Formula, Theory, Remark, Length of the breaking Si-I bond in the transition state [Å], "Absolute value of the transition-state imaginary frequency, frozen slab [cm^-1]", net Bader charge on the adsorbate in the activated complex [e], ΔZPE‡ (forward) [eV]
SiI₄* → SiI₃* + I* step on ZrSi₂(021) with Si termination and axes c < a < b, rev-vdW-DF2, it probably has a faster way to split, 3.29, 39, -0.69, -0.01
surface reaction cyclo[C(CH₂CH₃)(SiI₃)CHCHCHCH](ads) → cyclo[C(CH₂CH₃)(SiI₂)CHCHCHCH](ads) + I(ads) on CoSi₂(110) with mixed Co/Si termination, rev-vdW-DF2, further bonds break past the saddle, 2.81, 57, -0.12, -0.03
I transfer from adsorbed SiClI₃ to the Mo/Si-terminated tetragonal MoSi₂(110) surface to give SiClI₂* and I*, rev-vdW-DF2, "the barrier may be too low, as DFT didn't follow the whole path", 3.80, 40, -0.69, 0.00